Simulation summary

- hydroxylated α-cristobalite SiO2(101) (single silanols, 4.9 OH/nm²), band of the bend of OH bonded to Si (2 modes per cell) at the reacting site after the step O-H* + Si(nPr)Cl3 → O-Si(nPr)Cl2* + HCl, 1.6 nm² surface cell: r2SCAN+rVV10 (remark: not checked against measurements; the product may have lower forms; less sure, as it couples to atoms that were held) IR intensity per cell with the field normal to the surface 150 km/mol
- bare Si(001)-2×1, band of the rock of AsH2 bonded to Si (one mode per cell) at the reacting site after the step AsH3(g) → AsH2* + H* (at the two atoms of one dimer (bare Si and bare Si)), 2.4 nm² surface cell: PBEsol (remark: not checked against measurements; the product may have lower forms) IR intensity per cell with the field normal to the surface 2.8 km/mol
- amorphous InGaZnO4 with a surface OH density of 6.9 nm⁻², band of the bend of OH bonded to Ga (the higher in wavenumber of 2 such; one mode per cell) at the reacting site before the step O-ZrCl3* + H2O → O-ZrCl2(OH)* + HCl (earlier: ZrCl4 binds at O-H and loses Cl as HCl), 1.2 nm² surface cell: PBEsol (remark: not checked against measurements; one small patch, and a learned potential made the glass; other bonds also changed, which the equation doesn't show) IR intensity per cell with the field normal to the surface 9.6 km/mol
- β-Si3N4(0001) covered with OH (6.0 nm⁻²) and NH (6.0 nm⁻²), band of the symmetric C-H stretch of CH3 bonded to N (6 modes per cell) at the reacting site after the step O-H* + Hf(NMe2)4 → O-Hf(NMe2)3* + HNMe2, 1.5 nm² surface cell: PBEsol (remark: not checked against measurements; the product may have lower forms; rough, from few k-points) infrared intensity per cell, sum of the two in-plane polarizations 460 km/mol
- hydroxylated α-Al2O3(0001), with 15.3 bridging OH per nm², band of the bend of OH bonded to two Al and Hf (the lower in wavenumber of 2 such; 2 modes per cell) at the reacting site after the step O-H* + HfBr4 → O-HfBr3* + HBr, 1.4 nm² cell: r2SCAN+rVV10 (remark: not checked against measurements; the product may have lower forms) IR intensity per cell with the field normal to the surface 8.2 km/mol
- hydroxylated monoclinic HfO2(001), with 7.6 bridging OH per nm², band of the bend of OH bonded to two Hf (the 3rd highest in wavenumber of 3 such; 3 modes per cell) at the reacting site before the step O-H* + MoO2Cl2 → O-MoO2Cl* + HCl, 1.1 nm² cell: rev-vdW-DF2 (remark: not checked against measurements; less sure, as it couples to atoms that were held) IR intensity per cell with the field normal to the surface 49 km/mol